crystal	method	remark	result
1L WSSe (Se side down)/lead(111)	r²SCAN+rVV10	-	work per unit area to rigidly separate the interface 0.384 J/m²; vertical separation dz at the interface 3.46 Å; contact work function 3.86 eV; VL shift on addition of the two-dimensional layer 0.906 eV
1L tungsten diselenide/magnesium(0001)	r²SCAN+rVV10	-	work per unit area to rigidly separate the interface 0.335 J/m²; vertical separation dz at the interface 3.15 Å; contact work function 3.94 eV; VL shift on addition of the two-dimensional layer 0.202 eV
1L bismuth oxybromide/copper(110)	r²SCAN+rVV10	-	work per unit area to rigidly separate the interface 0.549 J/m²; vertical separation dz at the interface 2.41 Å; contact work function 4.43 eV; VL shift on addition of the two-dimensional layer -0.173 eV
1L antimonene/iron(110)	r²SCAN+rVV10	-	work per unit area to rigidly separate the interface 1.67 J/m²; vertical separation dz at the interface 2.36 Å; contact work function 5.03 eV; VL shift on addition of the two-dimensional layer -0.674 eV
1L indium monoselenide/ruthenium(10-11)	r²SCAN+rVV10	the sheet didn't stay whole	work per unit area to rigidly separate the interface 3.61 J/m²; vertical separation dz at the interface 1.84 Å; contact work function 5.08 eV; VL shift on addition of the two-dimensional layer 0.0481 eV
1L tin monosulfide/niobium disulfide	r²SCAN+rVV10	-	work per unit area to rigidly separate the interface 0.483 J/m²; vertical separation dz at the interface 2.85 Å; contact work function 6.28 eV; VL shift on addition of the two-dimensional layer -1.29 eV
1L MoSi2N4/copper(111)	r²SCAN+rVV10	-	work per unit area to rigidly separate the interface 0.429 J/m²; vertical separation dz at the interface 3.18 Å; contact work function 4.96 eV; VL shift on addition of the two-dimensional layer -0.847 eV
1L tungsten disulfide/tin(101)	r²SCAN+rVV10	-	work per unit area to rigidly separate the interface 0.370 J/m²; vertical separation dz at the interface 3.24 Å; contact work function 4.12 eV; VL shift on addition of the two-dimensional layer 0.232 eV
monolayer MoTe2 on Au(100)	r²SCAN+rVV10	-	work per unit area to rigidly separate the interface 0.828 J/m²; vertical separation dz at the interface 2.77 Å; contact work function 5.18 eV; VL shift on addition of the two-dimensional layer -0.826 eV
1L molybdenum diselenide/bismuth(01-12)	r²SCAN+rVV10	-	work per unit area to rigidly separate the interface 0.355 J/m²; vertical separation dz at the interface 3.39 Å; contact work function 4.09 eV; VL shift on addition of the two-dimensional layer 0.260 eV
monolayer WSSe (Se side down) on Cd(0001)	r²SCAN+rVV10	-	work per unit area to rigidly separate the interface 0.410 J/m²; vertical separation dz at the interface 3.39 Å; contact work function 3.90 eV; VL shift on addition of the two-dimensional layer 0.769 eV
1L gallium telluride/AuIn2(111)	r²SCAN+rVV10	-	work per unit area to rigidly separate the interface 0.345 J/m²; vertical separation dz at the interface 3.03 Å; contact work function 4.22 eV; VL shift on addition of the two-dimensional layer -0.132 eV
1L α-In2Se3 (octahedral indium down)/silver(100)	r²SCAN+rVV10	-	work per unit area to rigidly separate the interface 0.920 J/m²; vertical separation dz at the interface 2.40 Å; contact work function 4.30 eV; VL shift on addition of the two-dimensional layer -0.425 eV
1L hafnium diselenide/titanium nitride (110)	r²SCAN+rVV10	-	work per unit area to rigidly separate the interface 1.36 J/m²; vertical separation dz at the interface 2.55 Å; contact work function 3.08 eV; VL shift on addition of the two-dimensional layer 1.69 eV
1L lead iodide/zirconium nitride (100)	r²SCAN+rVV10	the sheet didn't stay whole	work per unit area to rigidly separate the interface 1.79 J/m²; vertical separation dz at the interface 2.98 Å; contact work function 2.23 eV; VL shift on addition of the two-dimensional layer 2.87 eV
1L gallium telluride/platinum(100)	r²SCAN+rVV10	-	work per unit area to rigidly separate the interface 1.56 J/m²; vertical separation dz at the interface 2.31 Å; contact work function 5.82 eV; VL shift on addition of the two-dimensional layer -1.35 eV
monolayer InSe on NbS2	r²SCAN+rVV10	-	work per unit area to rigidly separate the interface 0.259 J/m²; vertical separation dz at the interface 3.27 Å; contact work function 6.29 eV; VL shift on addition of the two-dimensional layer -0.422 eV
monolayer ZrS2 on Ag(100)	r²SCAN+rVV10	-	work per unit area to rigidly separate the interface 0.886 J/m²; vertical separation dz at the interface 2.43 Å; contact work function 4.34 eV; VL shift on addition of the two-dimensional layer 0.898 eV
1L phosphorene/cobalt disilicide (111)	r²SCAN+rVV10	the sheet didn't stay whole	work per unit area to rigidly separate the interface 1.49 J/m²; vertical separation dz at the interface 2.19 Å; contact work function 5.30 eV; VL shift on addition of the two-dimensional layer -0.535 eV
monolayer phosphorene on Cu3Au(111)	r²SCAN+rVV10	-	work per unit area to rigidly separate the interface 1.20 J/m²; vertical separation dz at the interface 2.34 Å; contact work function 4.99 eV; VL shift on addition of the two-dimensional layer -0.399 eV
monolayer WSi2N4 on RuAl(110)	r²SCAN+rVV10	-	work per unit area to rigidly separate the interface 0.415 J/m²; vertical separation dz at the interface 3.33 Å; contact work function 4.88 eV; VL shift on addition of the two-dimensional layer -0.776 eV
monolayer SnS on NiSi2(111)	r²SCAN+rVV10	-	work per unit area to rigidly separate the interface 0.922 J/m²; vertical separation dz at the interface 2.53 Å; contact work function 4.76 eV; VL shift on addition of the two-dimensional layer -0.697 eV
1L molybdenum diselenide/molybdenum(100)	r²SCAN+rVV10	the sheet didn't stay whole	work per unit area to rigidly separate the interface 2.24 J/m²; vertical separation dz at the interface 2.25 Å; contact work function 3.92 eV; VL shift on addition of the two-dimensional layer 0.603 eV
1L lead iodide/vanadium nitride (100)	r²SCAN+rVV10	-	work per unit area to rigidly separate the interface 0.308 J/m²; vertical separation dz at the interface 3.35 Å; contact work function 3.79 eV; VL shift on addition of the two-dimensional layer 0.0224 eV
monolayer SnS2 on Fe(110)	r²SCAN+rVV10	the sheet didn't stay whole	work per unit area to rigidly separate the interface 4.28 J/m²; vertical separation dz at the interface 1.78 Å; contact work function 4.99 eV; VL shift on addition of the two-dimensional layer 0.371 eV
1L gallium telluride/titanium ditelluride	r²SCAN+rVV10	-	work per unit area to rigidly separate the interface 0.228 J/m²; vertical separation dz at the interface 3.77 Å; contact work function 5.02 eV; VL shift on addition of the two-dimensional layer -0.203 eV
1L MoSSe (Se side down)/scandium(0001)	r²SCAN+rVV10	the sheet didn't stay whole	work per unit area to rigidly separate the interface 2.29 J/m²; vertical separation dz at the interface 2.02 Å; contact work function 3.86 eV; VL shift on addition of the two-dimensional layer 1.14 eV
monolayer ZrS3 on RhTe2	r²SCAN+rVV10	-	work per unit area to rigidly separate the interface 0.283 J/m²; vertical separation dz at the interface 3.44 Å; contact work function 5.19 eV; VL shift on addition of the two-dimensional layer -0.0345 eV
1L tin disulfide/tungsten disilicide (110)	r²SCAN+rVV10	the sheet didn't stay whole	work per unit area to rigidly separate the interface 3.01 J/m²; contact work function 4.28 eV; VL shift on addition of the two-dimensional layer 1.17 eV
1L titanium trisulfide/tantalum nitride (110)	r²SCAN+rVV10	the sheet didn't stay whole	work per unit area to rigidly separate the interface 4.53 J/m²; vertical separation dz at the interface 2.27 Å; contact work function 4.46 eV; VL shift on addition of the two-dimensional layer 0.400 eV
1L phosphorene/zinc(0001)	r²SCAN+rVV10	-	work per unit area to rigidly separate the interface 0.539 J/m²; vertical separation dz at the interface 2.96 Å; contact work function 4.33 eV; VL shift on addition of the two-dimensional layer 0.0370 eV
1L α-In2Se3 (octahedral indium down)/tantalum diselenide	r²SCAN+rVV10	-	work per unit area to rigidly separate the interface 0.253 J/m²; vertical separation dz at the interface 3.40 Å; contact work function 5.61 eV; VL shift on addition of the two-dimensional layer -1.35 eV